DFT results

Crystal & Space group & Case & Theory & Result \\
\hline
Cs$_2$ZnF$_5$ & P4/mmm & - & r2SCAN+SOC & mean atomic volume 21.3 Å^3/atom \\
TiMoGeC3 & P3m1 & -1.6% biaxial strain in the (0001) plane & r2SCAN & cell parameter a 3.291 Å; c-axis length 15.91 Å; mass per unit volume 5.617 g/cm3; average nearest-neighbor distance ⟨d$_{NN}$⟩ 1.992 Å; minimum distance from Ge to its nearest neighbors 1.990 Å; maximum first-shell Ge–neighbour separation r$_{max}$ 2.074 Å \\